Calculated properties

Q: What does SOGGA give for a (010) film of ScAlO3 (about 8 Å thick (on the ordered crystal's own axes), with Y for the outermost Sc)?
A: The IP is 4.76 eV.

Q: What does LMBJ give for CaGa2AsPO7 (space group R3)?
A: The me* is 2.32 m0.

Q: What does HSE give for the neutral point defect B_i in TaNiP (space group Pnma) (24-atom host supercell, chemical potentials taken from the elemental phases) (remark: doubtful: it includes the strain energy of another functional's geometry)?
A: The defect formation energy is 3.47 eV.

Task: estimate the r²SCAN result for the (11-20) facet of ScHfN (space group P3m1) (thickness t = 4.8 Å).
Answer: surface energy 2.06 J/m^2